First-principles data

Calculations on the (001) facet of Ta4ThBaSi4C2 in P4/mmm with r2SCAN meta-GGA yield an E_surf of 1.1 J m-2.
Calculations on NiTaK2As2 in P-4m2 with r²SCAN+rVV10 yield an energy cost of exfoliation per unit area (ΔE_exf) of 21.5 meV/Å^2.
With HSE06 hybrid DFT, we obtain for Ca3Mg2Cu2As4 in P-3m1 a calculated minimum vertical gap between the valence and conduction bands of 1.46 eV and a calculated E_gap with SO coupling of 0.87 eV.
Calculations on Ba2Mg2CuP3 in P63/mmc with r²SCAN+rVV10 yield a modulus of rigidity (G) of 41 GPa and an elastic modulus (E) of 100 GPa.